Simulation summary

* AgIn₄ (space group #87), (100) facet, 3.4 Å thick: PBEsol electron work function 4.04 eV
* CuCoS₂ (space group #166), (112̄0) facet, 8.3 Å thick: HSE06 calculated energy gap 1.27 eV
* Pd3NiGa4 (space group R3), Zn substituting for Ga (next to 6 Ga, 1 Ni and 6 Pd), 12.5% Zn: r2SCAN+rVV10 average DOS within approximately ±0.4 eV of the Fermi level 0.374 states/eV per atom
* ZnAlPS (space group #160), (112̄0) facet, 13.4 Å thick: r2SCAN electron affinity 3.89 eV